Calculations on Mg₂SnTe₄ in I4̄2m with HSE06 yield a calculated E_g (direct) of 2.121 eV, a VRH shear modulus G of 10.34 GPa, a polycrystalline Young's modulus (Hill) of 26.50 GPa, an elastic constant C11 of 28.19 GPa, an elastic constant C12 of 11.41 GPa and an elastic constant C13 of 18.86 GPa.

With r²SCAN50, we obtain for Hg₅ZnSe₅Te in P3 (+3% biaxial strain in the (0001) plane) a calculated E_g (direct) of 2.380 eV.

Calculations on BaCaTi₂O₆ in Pmm2 with HSE06 yield a calculated E_g (direct) of 3.979 eV.

With mBEEF, we obtain for CdHfF₆ in R3̄ (at 6 GPa) a calculated E_g (direct) of 6.884 eV.

Calculations on C₆H₆BrN in P2₁/m (at 3 GPa) with HSE06+D3(BJ) yield a calculated E_g (direct) of 4.744 eV.

With HSE06@PBE, we obtain for Bi2Sb2SeTe5 in Cm a calculated E_g (direct) of 0.593 eV.

With HSE06, we obtain for Sc4TeSe5 in C2 (+3.6% uniaxial strain along [100]) a calculated E_g (direct) of 1.860 eV, a hole eff. mass (directional harmonic avg.) of 0.353 m_e, a strain energy E_s of 7.150 meV atom⁻¹ and a uniaxial normal stress (compression negative) of 2.568 GPa.

With HISS, we obtain for C₂₀H₈Cl₄N₂ in P2₁/c (at 3 GPa) a calculated E_g (direct) of 0.877 eV.